Calculated properties

[HSE06-D3(BJ) on r²SCAN+rVV10 geometries] 0°-aligned WSe₂/WSe₂ bilayer with both layers on AbA sites, -4% equibiaxial strain, bottom-up stacking notation, uppercase anions (remark: not checked against measurements; sensitive to the layer spacing, which this method didn't relax): total energy relative to the AbA BcB configuration = 129.65 meV per unit cell
[r²SCAN+rVV10] parallel bilayer of H-MoTe2 midway between AbA BcB and AbA CaC stacking, +4% equibiaxial strain, bottom-up stacking notation, uppercase anions (remark: not checked against measurements): total energy relative to the AbA BcB configuration = 22.85 meV per unit cell, distance from the top atomic plane of the lower layer to the bottom atomic plane of the upper layer = 3.610 Å
[RPA@PBEsol on r²SCAN+rVV10 geometries] Janus WSSe (Se-W-S from bottom to top) on monolayer MoSe₂ with AbA CaC stacking, stacking sequence read from the bottom up, capital letters denote anions, lattice-matched by strain (remark: not checked against measurements; sensitive to the layer spacing, which this method didn't relax): total energy relative to the AbA BcB configuration = -0.81 meV per unit cell